When CsLuO2 (R-3m) is calculated with DFT (PBEsol), the elastic constant C13 is 35.41 GPa, the elastic constant C33 is 174.9 GPa, the elastic constant C44 is 30.56 GPa, the Poisson's ratio (Hill average) is 0.261, the longitudinal speed of sound in a polycrystal is 4.448 km/s and the transverse speed of sound in a polycrystal is 2.529 km/s. We ran DFT (PBEsol) on CsInS₂ (I4/mcm, No. 140) and found that its elastic constant C13 is 7.60 GPa, its elastic constant C33 is 96.93 GPa, its elastic constant C44 is 9.95 GPa, its Poisson's ratio (Hill average) is 0.271, its longitudinal speed of sound in a polycrystal is 3.054 km/s and its transverse speed of sound in a polycrystal is 1.711 km/s. When Cs₂AgRhCl₆ (P-3m1, No. 164) is calculated with vdW-DF3-opt2, the elastic constant C13 is 4.35 GPa, the elastic constant C33 is 27.53 GPa, the elastic constant C44 is 2.00 GPa, the Poisson's ratio (Hill average) is 0.322, the longitudinal speed of sound in a polycrystal is 2.359 km/s and the transverse speed of sound in a polycrystal is 1.210 km/s. We ran DFT (PBEsol) on TiNbMoGa (P4mm, No. 99) and found that its elastic constant C13 is 127.4 GPa, its elastic constant C33 is 243.6 GPa, its elastic constant C44 is 84.53 GPa, its Drude plasma energy (mean over directions) is 3.106 eV, its Drude plasma energy (in the basal plane) is 3.121 eV and its Drude plasma energy (along c) is 3.075 eV. When MoNi2 (P6/mmm) is calculated with HSE06 hybrid DFT, the elastic constant C13 is 133.6 GPa, the elastic constant C33 is 534.3 GPa, the elastic constant C44 is 63.75 GPa, the Poisson's ratio (Hill average) is 0.333, the longitudinal speed of sound in a polycrystal is 6.280 km/s and the transverse speed of sound in a polycrystal is 3.140 km/s. We ran HSEsol on Ti₂Rh₂BiAs (P-4m2, No. 115) and found that its elastic constant C13 is 136.7 GPa, its elastic constant C33 is 240.8 GPa, its elastic constant C44 is 63.54 GPa, its Poisson's ratio (Hill average) is 0.344, its longitudinal speed of sound in a polycrystal is 5.238 km/s and its transverse speed of sound in a polycrystal is 2.557 km/s. We ran DFT (PBEsol) on In₂Ga₃AlP₆ (P3m1, No. 156) and found that its elastic constant C13 is 38.18 GPa, its elastic constant C33 is 168.4 GPa, its elastic constant C44 is 34.00 GPa, its Poisson's ratio (Hill average) is 0.270, its Vickers hardness (empirical estimate) is 6.333 GPa and its longitudinal speed of sound in a polycrystal is 5.682 km/s. When In₂Ga₂AlP₅ (I-4m2, No. 119) is calculated with DFT (PBEsol), the elastic constant C13 is 58.65 GPa, the elastic constant C33 is 114.8 GPa, the elastic constant C44 is 53.13 GPa, the Poisson's ratio (Hill average) is 0.273, the Vickers hardness (empirical estimate) is 6.249 GPa and the longitudinal speed of sound in a polycrystal is 5.665 km/s.